First-principles data

crystal, space group, functional, result
LiMgPaS4, Imma, r2SCAN, mean Bader atomic volume of lithium 4.0 Å3; mean Bader atomic volume of magnesium 5.8 Å3; mean Bader atomic volume of protactinium 18.6 Å3; mean Bader atomic volume of sulfur 32.8 Å3
orthorhombic ordered Ba0.5Ca0.5Si, No. 38, r2SCAN, mean Bader atomic volume of barium 29.7 Å3; mean Bader atomic volume of calcium 16.7 Å3; mean Bader atomic volume of silicon 33.4 Å3
monoclinic ScTi3Mn8, No. 8, r2SCAN, mean Bader atomic volume of scandium 11.1 Å3; mean Bader atomic volume of titanium 12.3 Å3; mean Bader atomic volume of manganese 16.4 Å3
tetragonal LaBi2O4Cl, No. 123, r2SCAN, mean Bader atomic volume of lanthanum 17.5 Å3; mean Bader atomic volume of bismuth 20.5 Å3; mean Bader atomic volume of oxygen 13.8 Å3; mean Bader atomic volume of chlorine 29.6 Å3
orthorhombic CoPd4Au, No. 47, r2SCAN, mean Bader atomic volume of cobalt 11.3 Å3; mean Bader atomic volume of palladium 15.3 Å3; mean Bader atomic volume of gold 17.0 Å3
Ag2AuAsTe4, P2/m, r2SCAN+rVV10, mean Bader atomic volume of silver 20.6 Å3; mean Bader atomic volume of gold 23.2 Å3; mean Bader atomic volume of arsenic 20.8 Å3; mean Bader atomic volume of tellurium 29.1 Å3
triclinic C14H6K2O18Tb2, No. 2, r2SCAN+rVV10, mean Bader atomic volume of potassium 20.7 Å3; mean Bader atomic volume of terbium 13.2 Å3; mean Bader atomic volume of hydrogen 3.3 Å3; mean Bader atomic volume of carbon 6.6 Å3; mean Bader atomic volume of oxygen 16.1 Å3
tetragonal MgMn2Pt9, No. 123, r2SCAN, mean Bader atomic volume of magnesium 4.9 Å3; mean Bader atomic volume of manganese 9.5 Å3; mean Bader atomic volume of platinum 17.3 Å3
trigonal KIrBeH6, No. 149, r2SCAN, mean Bader atomic volume of potassium 21.9 Å3; mean Bader atomic volume of iridium 20.9 Å3; mean Bader atomic volume of beryllium 2.0 Å3; mean Bader atomic volume of hydrogen 8.1 Å3
orthorhombic Ti3InN, No. 63, r2SCAN, mean Bader atomic volume of titanium 11.9 Å3; mean Bader atomic volume of indium 27.3 Å3; mean Bader atomic volume of nitrogen 11.9 Å3
HfPd14Zn, P4/mmm, r2SCAN, mean Bader atomic volume of hafnium 11.9 Å3; mean Bader atomic volume of palladium 15.6 Å3; mean Bader atomic volume of zinc 11.3 Å3
tetragonal Zr2CuGa2, No. 127, r2SCAN, mean Bader atomic volume of zirconium 16.0 Å3; mean Bader atomic volume of copper 17.8 Å3; mean Bader atomic volume of gallium 19.0 Å3